First-principles data

CdV4GaC2 (P-6m2)
functional: r²SCAN
formation energy from the elements: -0.50 eV per atom

orthorhombic Cd2Zn3Se5 (Imm2)
functional: r²SCAN
formation energy from the elements: -0.80 eV per atom

tetragonal Au4Zn (I4/mmm)
functional: LDA
formation energy from the elements: -0.12 eV per atom

monoclinic CaPb4Se3S2 (Cm)
functional: r²SCAN-L
remark: doubtful: it includes the strain energy of another functional's geometry
formation energy from the elements: -0.99 eV per atom

triclinic K2TaNb5O16 (P1)
functional: r²SCAN
formation energy from the elements: -2.85 eV per atom

Rh3Al5 (P-6m2)
functional: GGA-PBEsol
formation energy from the elements: -0.58 eV per atom

hexagonal Ti4GeSiC2 (P-6m2)
functional: PET-OMat-S (machine-learned potential)
formation energy from the elements: -0.83 eV per atom

orthorhombic HfTiSi (Ima2)
functional: BEEF-vdW
formation energy from the elements: -0.67 eV per atom

BaSrTe2 (R3m)
functional: r²SCAN
formation energy from the elements: -2.01 eV per atom

trigonal ZnLaPt2Al2 (P-3m1)
functional: SevenNet-l3i5 (machine-learned potential)
formation energy from the elements: -0.93 eV per atom

Y2SeS2 (C2/m)
functional: PET-OMat-S (machine-learned potential)
formation energy from the elements: -2.04 eV per atom

orthorhombic La2AlSi (Amm2)
functional: MACE-MPA-0 (machine-learned potential)
formation energy from the elements: -0.60 eV per atom

Zn5S4Te (R3m)
functional: r²SCAN
formation energy from the elements: -0.86 eV per atom

hexagonal SrMg3Cu2 (P6/mmm)
functional: HSE
remark: doubtful: it includes the strain energy of another functional's geometry
formation energy from the elements: -0.05 eV per atom

monoclinic TaNb2Mo3Al2 (C2)
functional: rVV10
remark: doubtful: it includes the strain energy of another functional's geometry
formation energy from the elements: -0.19 eV per atom

tetragonal MgCdZn2O4 (I-42m)
functional: SevenNet-l3i5 (machine-learned potential)
formation energy from the elements: -1.61 eV per atom

tetragonal NbPt2Al (P4/mmm)
functional: GGA-PBEsol
formation energy from the elements: -0.83 eV per atom

Sc3Ru2Tl (P4/mmm)
functional: SG4
formation energy from the elements: -0.50 eV per atom

monoclinic MgB2Se2S2 (Cm)
functional: LDA
formation energy from the elements: -0.55 eV per atom

tetragonal Cd3SeTe2 (I-4m2)
functional: PET-MAD-S 1.6+D3(BJ) (machine-learned potential)
formation energy from the elements: -0.60 eV per atom

trigonal BaCd2O3 (P-3m1)
functional: GGA-PBEsol
formation energy from the elements: -1.50 eV per atom

PbZn3Se2STe (Cm)
functional: LDA
formation energy from the elements: -0.50 eV per atom

hexagonal In2O3 (P63/mmc)
functional: MS-PBEl
formation energy from the elements: -1.43 eV per atom
experiment: In2O3 (Ia-3): formation enthalpy -934.5 kJ/mol

trigonal ZrV5O3 (P31m)
functional: vdW-DF2
formation energy from the elements: -1.36 eV per atom

tetragonal RhTaO4 (I41md)
functional: GGA-PBEsol
formation energy from the elements: -2.00 eV per atom

stannite Cu2ZnGeS4 (I-42m)
functional: r²SCAN+SOC
formation energy from the elements: -0.58 eV per atom

trigonal LaPtSb (P3m1)
functional: revTPSS
remark: doubtful: it includes the strain energy of another functional's geometry
formation energy from the elements: -1.15 eV per atom

orthorhombic CsRb4Cl5 (Immm)
functional: r²SCAN+D3(BJ)-ATM
formation energy from the elements: -2.28 eV per atom

trigonal Ga4B2As3Sb3 (P3m1)
functional: N12
formation energy from the elements: 0.17 eV per atom

HfRhCo4 (F-43m)
functional: GGA-PBEsol
formation energy from the elements: -0.27 eV per atom

orthorhombic HfZr3Pd8 (Immm)
functional: r²SCAN
formation energy from the elements: -0.80 eV per atom

monoclinic Pd5AuAg2 (P2/m)
functional: HSE
formation energy from the elements: -0.09 eV per atom